Within r2SCAN+rVV10, Pt2HgIn3 (Pn-3m, cubic) is found to have a density of 11.97 g/cm³, an energy above competing phases of 60 meV/atom, a cohesive energy of 3.92 eV/atom and a states at Fermi level of 0.39 per eV per atom. Within r2SCAN+rVV10, mercurous molybdate (P2/c, monoclinic) is found to have a density of 8.24 g/cm³ and a cohesive energy of 4.09 eV/atom. KNaMgGeO4 (Pca21, orthorhombic) was studied in r2SCAN+rVV10, where its density equals 3.35 g/cm³, its energy above competing phases equals 3 meV/atom and its cohesive energy equals 4.66 eV/atom. Within rev-vdW-DF2, Ca7Bi3O2 (Cmmm, orthorhombic) is found to have a density of 5.31 g/cm³, an energy above competing phases of 92 meV/atom and a states at Fermi level of 0.33 per eV per atom.